* Ti4N3SO (Cm, monoclinic), +1.6% isotropic strain within the (001) plane: OFR2 electronic density of states near the Fermi level (within about 0.2 eV) 0.428 states/eV per atom
* TaWN2 (P-6m2, hexagonal), -1.2% isotropic strain within the (0001) plane: r2SCAN electronic density of states near the Fermi level (within about 0.2 eV) 0.390 states/eV per atom, mean Fermi velocity ⟨v_F⟩ 5.732 10⁵ m/s, total energy per atom referenced to zero strain 6.948 meV/atom, average in-plane stress (σ_xx + σ_yy)/2 (tensile > 0) -9.214 GPa
* Ru5CoNi2 (I4/mmm), at 4 GPa: r2SCAN electronic density of states near the Fermi level (within about 0.2 eV) 1.042 states/eV per atom, spin polarization near the Fermi level 4.53 %, maximum site-projected spin moment 1.687 μ_B
* divanadium carbide (V2C) (P-3m1, trigonal): PBEsol electronic density of states near the Fermi level (within about 0.2 eV) 0.535 states/eV per atom
* CuAl6 (I4/mmm, tetragonal), -2.25% isotropic strain within the (001) plane: r2SCAN electronic density of states near the Fermi level (within about 0.2 eV) 0.338 states/eV per atom, total energy per atom referenced to zero strain 7.070 meV/atom, average in-plane stress (σ_xx + σ_yy)/2 (tensile > 0) -3.667 GPa
* Nb2PtCo3 (R-3m, rhombohedral), +2% uniaxial strain parallel to [1-100]: MS1 electronic density of states near the Fermi level (within about 0.2 eV) 1.214 states/eV per atom
* GeMoSe3Te (Pm, monoclinic), fixed SnMoSe3Te cell: HSE06 electronic density of states near the Fermi level (within about 0.2 eV) 0.286 states/eV per atom
* LiNbPt2 (P4/mmm, tetragonal), +2% biaxial strain in (001), no Poisson relaxation: HSE06 electronic density of states near the Fermi level (within about 0.2 eV) 0.439 states/eV per atom, mean Fermi velocity ⟨v_F⟩ 7.611 10⁵ m/s
* Pd4Cu3Sn2 (C2/m, monoclinic): optB88-vdW electronic density of states near the Fermi level (within about 0.2 eV) 0.283 states/eV per atom
* NbAg2 (P6/mmm, hexagonal), +3.38% shear deformation between [0001] and [1-100]: HSE06 electronic density of states near the Fermi level (within about 0.2 eV) 0.209 states/eV per atom, mean Fermi velocity ⟨v_F⟩ 6.465 10⁵ m/s, total energy per atom referenced to zero strain 2.525 meV/atom, tangential stress 1.350 GPa
* Co6AgAl2 (Fmmm, orthorhombic): HSE12s electronic density of states near the Fermi level (within about 0.2 eV) 0.195 states/eV per atom, spin polarization near the Fermi level 17.37 %, maximum site-projected spin moment 2.264 μ_B
* Y5Ga4 (C2/m, monoclinic): PBEsol electronic density of states near the Fermi level (within about 0.2 eV) 0.740 states/eV per atom
* ZrTiVN3 (P3m1, trigonal), -4.5% biaxial strain in (11-20), no Poisson relaxation: PBEsol electronic density of states near the Fermi level (within about 0.2 eV) 0.462 states/eV per atom, total energy per atom referenced to zero strain 98.93 meV/atom, average in-plane stress (σ_xx + σ_yy)/2 (tensile > 0) -39.49 GPa
* In3Te4 (R-3m, rhombohedral), +3% uniaxial strain parallel to [0001]: optB86b-vdW electronic density of states near the Fermi level (within about 0.2 eV) 0.206 states/eV per atom
* Ga2AlBP3Sb (P3m1, trigonal), +1.5% biaxial strain in (0001), no Poisson relaxation: r2SCAN electronic density of states near the Fermi level (within about 0.2 eV) 0.105 states/eV per atom, total energy per atom referenced to zero strain 4.705 meV/atom, average in-plane stress (σ_xx + σ_yy)/2 (tensile > 0) 2.566 GPa
* IrCu3 (C2/m), +2% biaxial strain in the (001) plane, other dimensions held: LDA electronic density of states near the Fermi level (within about 0.2 eV) 0.703 states/eV per atom, mean Fermi velocity ⟨v_F⟩ 3.701 10⁵ m/s
* Ag5Zn3 (P4/mmm, tetragonal): PBEsol electronic density of states near the Fermi level (within about 0.2 eV) 0.253 states/eV per atom
* Nb2Fe3Ni (R-3m, rhombohedral), ↑↑ spin arrangement: AM05 electronic density of states near the Fermi level (within about 0.2 eV) 1.027 states/eV per atom, spin polarization near the Fermi level 23.64 %, maximum site-projected spin moment 1.119 μ_B
* CaLaCo4As4 (P4/mmm, tetragonal): LDA electronic density of states near the Fermi level (within about 0.2 eV) 0.669 states/eV per atom, spin polarization near the Fermi level -1.41 %, maximum site-projected spin moment 0.716 μ_B
* iridium (Ir), +3% shear deformation between [110] and [001]: SCAN electronic density of states near the Fermi level (within about 0.2 eV) 0.775 states/eV per atom, mean Fermi velocity ⟨v_F⟩ 8.905 10⁵ m/s, total energy per atom referenced to zero strain 11.96 meV/atom, tangential stress 9.377 GPa
* Lu3NiGa2In3 (P-62m): r2SCAN electronic density of states near the Fermi level (within about 0.2 eV) 0.249 states/eV per atom
* Ni4AuIn (C2/m, monoclinic), fixed Pd4AuIn cell: PBEsol electronic density of states near the Fermi level (within about 0.2 eV) 1.764 states/eV per atom, spin polarization near the Fermi level -52.16 %, maximum site-projected spin moment 0.308 μ_B
* CrRu2 (C2/m, monoclinic), +2.4% isotropic strain within the (001) plane: r2SCAN electronic density of states near the Fermi level (within about 0.2 eV) 1.010 states/eV per atom, average in-plane stress (σ_xx + σ_yy)/2 (tensile > 0) 11.58 GPa
* TiNiCu4Al2 (Pmmm, orthorhombic), -1% isotropic strain within the (010) plane: HSE06 electronic density of states near the Fermi level (within about 0.2 eV) 0.399 states/eV per atom
* TiNi4Al5 (P4/mmm, tetragonal), -2% isotropic strain within the (001) plane: r2SCAN electronic density of states near the Fermi level (within about 0.2 eV) 0.481 states/eV per atom, total energy per atom referenced to zero strain 7.682 meV/atom, average in-plane stress (σ_xx + σ_yy)/2 (tensile > 0) -4.170 GPa
* V5CrFe4 (P4/mmm): rVV10 electronic density of states near the Fermi level (within about 0.2 eV) 1.114 states/eV per atom, maximum site-projected spin moment 1.026 μ_B
* IrCo5 (C2/m, monoclinic): r2SCAN electronic density of states near the Fermi level (within about 0.2 eV) 0.897 states/eV per atom, spin polarization near the Fermi level -59.93 %, maximum site-projected spin moment 1.924 μ_B
* LuGeTeO6 (P312, trigonal), fixed LaGeTeO6 cell: r2SCAN (remark: doubtful: the average over energy may be far from the value at the Fermi level itself, and can even change the other way) electronic density of states near the Fermi level (within about 0.2 eV) 0.505 states/eV per atom
* Mn6Ge2P (P-62m, hexagonal), NM calculation: r2SCAN electronic density of states near the Fermi level (within about 0.2 eV) 1.473 states/eV per atom, total energy relative to the ferromagnetically initialized calculation 934.3 meV per Mn atom
* Hf2GaC (R3m, rhombohedral), under 4 GPa: r2SCAN (remark: doubtful: the average over energy may be far from the value at the Fermi level itself, and can even change the other way) electronic density of states near the Fermi level (within about 0.2 eV) 0.243 states/eV per atom
* Nb2Ru (I4/mmm, tetragonal): SCAN+rVV10 electronic density of states near the Fermi level (within about 0.2 eV) 0.818 states/eV per atom, mean Fermi velocity ⟨v_F⟩ 4.254 10⁵ m/s
* Zr2MnZn (P4/mmm), at 7.5 GPa: PBEsol electronic density of states near the Fermi level (within about 0.2 eV) 0.736 states/eV per atom, mean Fermi velocity ⟨v_F⟩ 3.620 10⁵ m/s